compound & system & method & remark & transition level above valence band of amorphous Si3N4 (+2/+1) [eV] \\
\hline
an N dangling bond (backed by two Si) with added H near the interface of SiO2 on Si3N4 (model 2) & 1.2 Å into the amorphous Si3N4 from interface 2 & r2SCAN meta-GGA & one site in one model; one charge is only metastable; the glass itself may hold the carrier; a lower structure may be missing; the same calculation in HSE06 missed its lab check & -0.29 \\